DFT results

Calculations on Ga on P's site in zinc-blende GaP (F-43m) (net spin 1 μB at charge -1 and 0 μB at charge -2) with DFT-r2SCAN (remark: such values missed their lab check) yield a full width at half maximum of the emission band at 0 K for electron capture at charge -1 of 0.18 eV and a FWHM at 0 K of the luminescence from hole capture by a centre of charge -2 of 0.15 eV.

Calculations on the gas-phase ion-pair formation e⁻ + MgCp(SiH3) → MgCp⁺ + SiH3⁻ + e⁻ with r2SCAN-D4//ωB97X-D3(BJ) (remark: not checked against measurements) yield a thermochemical threshold E$_{th}$(0 K) of 7.78 eV.

Calculations on a C atom (in C2H5; bonded to 3 H and C) of reacted GaEt3 (split into C4H10Ga (on As) and C2H5 (on Ga)) on pristine GaAs(110) (coverage 0.74 per nm²) with r2SCAN on r2SCAN+rVV10 geometries (remark: other products may be lower) yield a Bader charge on C in the ground state of 0.02 e, a final-state partial charge on C from Bader analysis, including the charge of the core hole of -1.11 e and a number of electrons gained by the adsorbate on core-hole formation from Bader analysis, which overestimates the charge transfer of 0.24.

With rev-vdW-DF2, we obtain for SiICH$_3$* dissociating to CH$_3$* + SiI* on Mo/Si-terminated tetragonal MoSi$_2$ (110) (remark: not checked against measurements) a reaction energy with each species adsorbed separately of 0.33 eV.